First-principles data

r²SCAN+rVV10 predicts that magnesium and tantalum co-doped Hf0.5Zr0.5O2, antipolar orthorhombic phase (Pbca), at 6.25% and 12.5% of cation sites, respectively (no applied stress, one SQS realization with cell contents Hf13Zr13Ta4Mg2O64) has an effective coordination number of Ta of 6.6, a mean bond length at Ta sites of 2.044 Å, an effective coordination number of Hf of 6.8, a mean bond length at Hf sites of 2.131 Å, an effective coordination number of Zr of 6.7 and a mean bond length at Zr sites of 2.141 Å.